r2SCAN gives Cl12NSc7 [R-3] a nearest neighbours (Sc–N) of 2.22 Å and a nearest neighbours (Sc–Cl) of 2.52 Å. r2SCAN gives Ca3O6RhY [R-3c] a strongest infrared line of 403 cm-1, a strongest infrared line's intensity of 1440 km/mol, a total infrared intensity of 7453 km/mol and a highest polar longitudinal frequency of 638 cm-1. r2SCAN predicts that AgCd2AlS4 [I-42m] (at 300 K) has a median free path (heat carriers) of 72 nm, a median speed (heat carriers) of 2.0 km/s and a median lifetime (heat carriers) of 34 ps. HSE06 with spin–orbit coupling predicts that hole transport in AgAl5Te8 [P-42m] has a Seebeck coefficient at 600 K (doping 1e+18 per cm³) of 692 μV/K, a Seebeck coefficient at 600 K (doping 1e+19 per cm³) of 494 μV/K, a Seebeck coefficient at 600 K (doping 1e+20 per cm³) of 296 μV/K and a Seebeck coefficient at 600 K (doping 1e+21 per cm³) of 108 μV/K. r2SCAN gives Cu2O4Y [C2/c] a percent change of axes for 1 percent of volume (a) of 0.41, a percent change of axes for 1 percent of volume (b) of 0.18 and a percent change of axes for 1 percent of volume (c) of 0.37. r²SCAN+rVV10 gives AsBi3Te6 [R3m] a highest mode slope of 3.2 cm-1/GPa, a highest mode Gruneisen parameter of 0.51, a least Gruneisen parameter of modes from 50 cm-1 of 0.1 and a bulk modulus of 28 GPa. r2SCAN gives orthorhombic CMo2 (temperature: 600 K) a cubic forces at classical thermal displacements percent of harmonic of 19, a four phonon percent of heat carrying phonons scattering of 9 and a tunnelling percent of conductivity of 1. r2SCAN gives Al8CaCu4 [I4/mmm] a rms displacement along one axis at 298 K (Ca) of 0.076 Å, a rms displacement along one axis at 298 K (Cu) of 0.084 Å and a rms displacement along one axis at 298 K (Al) of 0.081 Å. HSE06 with spin–orbit coupling gives n-type carriers in Na2O2Pt [Immm] a Seebeck coefficient at 900 K (doping 1e+18 per cm³) of -733 μV/K, a Seebeck coefficient at 900 K (doping 1e+19 per cm³) of -535 μV/K, a Seebeck coefficient at 900 K (doping 1e+20 per cm³) of -337 μV/K and a Seebeck coefficient at 900 K (doping 1e+21 per cm³) of -147 μV/K. r2SCAN predicts that V2WO8 [Cm] has an elastic constant (C46) of 0.2 GPa. r2SCAN gives LiScSiO4 [Pnma] (at 300 K) a lattice thermal conductivity within one 100 nm grain (a) of 3.2 W/(m K), a lattice thermal conductivity within one 100 nm grain (b) of 4.1 W/(m K) and a lattice thermal conductivity within one 100 nm grain (c) of 3.7 W/(m K). r2SCAN gives Al2Ge2La [P-3m1] a resistivity at 300 K (a) of 18 μΩ cm and a resistivity at 300 K (c) of 110 μΩ cm. r2SCAN gives BaGa2Ge2O8 [P2_1/c] (temperature: 300 K) a lattice thermal conductivity (a) of 2.4 W/(m K), a lattice thermal conductivity (b) of 2.4 W/(m K) and a lattice thermal conductivity (c) of 2.4 W/(m K). r²SCAN with spin–orbit coupling predicts that n-type carriers in CaGe2HfO7 [C2] has a highest power factor over relaxation time (300 K) of 2.8 ×10¹⁰ W/(m K² s), a highest power factor over relaxation time (600 K) of 7.6 ×10¹⁰ W/(m K² s) and a highest power factor over relaxation time (900 K) of 13 ×10¹⁰ W/(m K² s). r2SCAN predicts that BaSr2CuF8 [P-1] has an isochoric specific heat at 298 K of 0.508 J/(g K). r2SCAN predicts that Cd2MgO3 [Cmc2_1] (remark: signs depend on the cell's orientation) has a piezoelectric strain coefficient (d15) of -14.7 pC/N, a piezoelectric strain coefficient (d24) of -14.2 pC/N, a piezoelectric strain coefficient (d31) of -17.4 pC/N, a piezoelectric strain coefficient (d32) of -18.4 pC/N and a piezoelectric strain coefficient (d33) of 43.4 pC/N.